Zr₃CN₂ [P-6m2], silicon dopant on a carbon site, substituted fraction x = 1/6 by HSE12s → mean density of states in a window of roughly ±0.4 eV centred on E_F 0.221 states/eV per atom
MgZr4Cu [P4/mmm] by BLYP → mean density of states in a window of roughly ±0.4 eV centred on E_F 0.881 states/eV per atom
TaSe₂ [P-6m2], rhenium dopant on a tantalum site (site 3 of 3), substituted fraction x = 1/12 by rVV10 → mean density of states in a window of roughly ±0.4 eV centred on E_F 0.640 states/eV per atom
BaZn2Sb2 [I4/mmm], Te substituting for Sb, 1 in 10 by BEEF-vdW → mean density of states in a window of roughly ±0.4 eV centred on E_F 0.157 states/eV per atom
AlB2-type ScB₂, sodium dopant on a scandium site, substituted fraction x = 1/8 by r²SCAN → mean density of states in a window of roughly ±0.4 eV centred on E_F 0.223 states/eV per atom
NbVP [P31m], molybdenum dopant on a vanadium site, substituted fraction x = 1/9 by HSE → mean density of states in a window of roughly ±0.4 eV centred on E_F 0.347 states/eV per atom
Na₂MoF₆ [P-31m], neutral molybdenum antisite on the sodium site, supercell size: 27 atoms by GGA-PBEsol → mean density of states in a window of roughly ±0.4 eV centred on E_F 0.366 states/eV per atom, spin polarization P close to the Fermi level 99.89 %, net μ_spin per cell 11 μB, maximum spin magnetic moment on a single atom 1.961 μB
Ca₂PtZn₃Ga₄ [P-4m2], neutral gallium antisite on the calcium site, supercell size: 30 atoms by r²SCAN+SOC → mean density of states in a window of roughly ±0.4 eV centred on E_F 0.395 states/eV per atom
Pt₂CuAl [Pmmm] by HSE → mean density of states in a window of roughly ±0.4 eV centred on E_F 0.192 states/eV per atom
Ti3Rh2In3 [P-62m], neutral Ti-on-In antisite, 24-atom cell by r²SCAN → mean density of states in a window of roughly ±0.4 eV centred on E_F 0.753 states/eV per atom
Sc₆PtTe₂ [P31m], neutral scandium self-interstitial, supercell size: 27 atoms by BEEF-vdW → mean density of states in a window of roughly ±0.4 eV centred on E_F 1.024 states/eV per atom
K₃ZnF₆ [I4/m] by HSEsol → mean density of states in a window of roughly ±0.4 eV centred on E_F 0.378 states/eV per atom